r2SCAN on r2SCAN+rVV10 geometries run on clean rutile TiO₂(110), N atom (in C2H6N; bonded to 2 C, and to Ti of the surface) of reacted Hf(NMe2)4 (split into C6H18HfN3 (on O and Ti) and C2H6N (on Ti)), θ = 0.87 nm⁻² (remark: other products may be lower) finished: Bader atomic charge q(N) in the electronic ground state = -1.21 e, Bader charge of N with the core hole (hole charge included) = -1.17 e, increase in the adsorbate's Bader electron population with the core hole (an overestimate of the charge transfer) = 0.42
r2SCAN on r2SCAN+rVV10 geometries run on bare Cu(111), N atom (in a molecule with no bond to the surface; bonded to 3 C) of intact adsorbed NEt3, coverage 1.14 per nm² finished: Bader atomic charge q(N) in the electronic ground state = -1.14 e
r2SCAN on r2SCAN+rVV10 geometries run on clean (100)-oriented TiN surface, surface N atom (bonded to 5 Ti, and to Mo of the adsorbate; level with the adsorbate-free surface's top heavy atom) beside intact adsorbed MoOCl4, θ = 0.86 nm⁻² (remark: partly dissociated, with a bond stretched by over 18%; may be in another magnetic state; may include a change of magnetic state) finished: Bader charge of N with the core hole (hole charge included) = -1.50 e
r2SCAN on r2SCAN+rVV10 geometries run on hydroxyl-terminated monoclinic HfO₂ (-111) (terminal OH: 2.3 nm⁻², bridging OH: 2.3 nm⁻², H₂O: 2.3 nm⁻²), N atom (bonded to 2 C and Hf; N-C 1.45 Å, N-Hf 2.07 Å; one of 2 alike) of intact adsorbed Hf(NMe2)4, θ = 0.76 nm⁻² (remark: at best metastable, as a reacted form is lower; a bond of the surface opens) finished: Bader atomic charge q(N) in the electronic ground state = -1.28 e, Bader charge of N with the core hole (hole charge included) = -1.20 e, increase in the adsorbate's Bader electron population with the core hole (an overestimate of the charge transfer) = 0.13